DFT results

Q: What does DFT (PBE) give for MgBe₃O₄ (P3m1)?
A: The static dielectric constant κ is 9.

Task: estimate the r²SCAN+rVV10 result for the (001) surface plane of Fe₄Co (I4/mmm) (14.3 Å film).
Answer: density of states N(E) averaged over approximately EF ± 0.2 eV 0.717 states/eV per atom, spin polarization around the Fermi energy -62.41 % and highest spin moment of any atom 3.147 μB

Q: What does DFT (PBE) give for a (100)-oriented slab of ZrO₂ (about 7 Å thick)?
A: The lattice parameter a is 3.264 Å, the b lattice parameter is 4.902 Å, the mean NN distance is 2.025 Å and the vertical distance between the top and bottom atoms is 6.880 Å.

Q: What does DFT (PBE) give for the (110) surface plane of CaHF (F-43m) (7.7 Å film)?
A: The CBM depth below vacuum is 1.0 eV.

Experimentally, AlN (P63mc) has a band gap of 6.2 eV (2H, 300 K).
Q: What does r2SCAN meta-GGA give for wurtzite AlN (P6₃mc)?
A: The calculated band gap is 4.7 eV.

Q: What does HSE06@PBE give for ordered Ge₀.₅Si₀.₅O₂ (C222₁)?
A: The calculated band gap is 6.1 eV.

Task: estimate the PW91 result for the (100) surface of Sc3CoC4 (Immm) (3.4 Å film).
Answer: density of states N(E) averaged over approximately EF ± 0.2 eV 0.842 states/eV per atom

Q: What does DFT (PBEsol) give for a (0001)-oriented slab of TaSi₂ (about 9 Å thick, with Al for the outermost Si)?
A: The workfunction is 4.2 eV.

Q: What does DFT (PBE) give for PbSrHf₂O₆ (P4/mmm) (remark: doubtful)?
A: The electron band mass is 0.83 m0.

Q: What does HSE06@PBE give for the (010) surface plane of scotlandite (PbSO₃) (10.6 Å film)?
A: The CBM depth below vacuum is 2.7 eV.

Task: estimate the PBE+D3(BJ) result for an atomically thin sheet of CdCl₂ (R-3m) (3 layers).
Answer: ionisation energy 8.0 eV

Q: What does DFT (PBE) give for Pb substituting for Li (site 2 of 2) in monoclinic Li₂ZrO₃ (C2/c) (1 in 12)?
A: The substitution energy E_sub is 5.8 eV.

Task: estimate the DFT (PBE) result for Cs₄SnPb₃I₁₂ (I4/m).
Answer: calculated band gap 1.3 eV

Task: estimate the HSE06 hybrid DFT result for the (11-20) surface plane of In₃PAsSb (P3m1) (8.7 Å film).
Answer: CBM depth below vacuum 3.7 eV

Q: What does DFT (PBEsol) give for B2 HfRu (Pm-3m)?
A: The density of states N(E) averaged over approximately EF ± 0.2 eV is 0.228 states/eV per atom and the mean Fermi velocity ⟨vF⟩ is 7.347 10⁵ m/s.

Q: What does DFT-LDA give for the (001) surface of β-ZrSi (Cmcm) (17.0 Å film)?
A: The density of states N(E) averaged over approximately EF ± 0.2 eV is 0.380 states/eV per atom.

Q: What does DFT (PBEsol) give for In₃Al₂P₂As₃ (Cm)?
A: The lattice parameter a is 7.137 Å, the b lattice parameter is 4.136 Å, the c is 17.02 Å, the mass density is 4.573 g/cm3, the mean NN distance is 2.482 Å and the average distance d_avg from In to the 4 nearest atoms is 2.575 Å.

Task: estimate the optB88-vdW result for the (100) surface plane of MoGeSi (I4mm) (6.6 Å film) (remark: doubtful: it includes the strain energy of another functional's geometry).
Answer: surface energy per unit area 2.3 J/m^2

Q: What does SevenNet-l3i5 (machine-learned potential) give for HfZrSi₂O₈ (I-4m2)?
A: The enthalpy of formation is -3.1 eV atom⁻¹.

Task: estimate the PET-OMat-S (machine-learned potential) result for the (11-20) surface plane of rhombohedral perovskite LaGaO₃ (11.2 Å film).
Answer: surface energy per unit area 0.9 J/m^2

Q: What does DFT (PBEsol) give for ordered Mg₀.₅Cd₀.₅O (P4/mmm)?
A: The mass density is 6.043 g/cm3, the mean NN distance is 2.262 Å, the average distance d_avg from Mg to the 6 nearest atoms is 2.263 Å and the average distance d_avg from Cd to the 6 nearest atoms is 2.263 Å.

Task: estimate the DFT (PBE) result for the (11-20) surface plane of Nb₃VC₂N₂ (P-6m2) (7.3 Å film).
Answer: density of states N(E) averaged over approximately EF ± 0.2 eV 0.480 states/eV per atom

When bulk Al2O3 (α (sapphire), R-3c) is measured, the band gap is 8.8 eV.
Q: What does DFT (PBE) give for the (11-20) surface plane of Al₂O₃ (R3m) (7.6 Å film)?
A: The calculated band gap is 3.1 eV.

Q: What does MACE-MPA-0 (machine-learned potential) give for the (001) surface plane of CoPtSi₂ (P2₁) (9.6 Å film)?
A: The surface energy per unit area is 1.3 J/m^2.

Q: What does PET-OMAD-S (machine-learned potential) give for Pd₄ZrSi (P-6)?
A: The enthalpy of formation is -0.7 eV atom⁻¹.

Task: estimate the rev-vdW-DF2 result for a sheet of GeSb2S2Te2 (R3m) (1 layer).
Answer: directional harmonic mean hole mass ⟨1/mh*⟩⁻¹ 0.722 m0

Task: estimate the DFT (PBEsol) result for the (010) surface of Si2N2O (Cmc21) (11.0 Å film).
Answer: mean NN distance 1.654 Å, height difference between the highest and lowest nuclei in the film 9.721 Å and shortest interatomic distance 1.609 Å

Task: estimate the PET-MAD-S 1.6 (machine-learned potential) result for Al substituting for Sn (4-fold site) in SnCSi (P3m1) (1 in 8).
Answer: substitution energy E_sub -1.2 eV

Q: What does DFT (PBE) give for ordered Ta₀.₂₅Nb₀.₇₅Bi (C2)?
A: The energy of mixing ΔE_mix (reference states: NbBi and TaBi, both in space group I41md) is -1.955 meV/atom.

Task: estimate the PET-MAD-S 1.6 (machine-learned potential) result for the neutral W vacancy in WN (P6₃mc) (36-atom cell, W-rich).
Answer: formation energy E_f 1.1 eV

Q: What does DFT (PBE) give for the (100) surface plane of tetragonal ZrOS (P4/nmm) (3.6 Å film)?
A: The calculated minimum direct energy gap is 2.249 eV.

Q: What does DFT (PBEsol) give for Hf3TiO8 (I-42m)?
A: The enthalpy of formation is -3.4 eV atom⁻¹.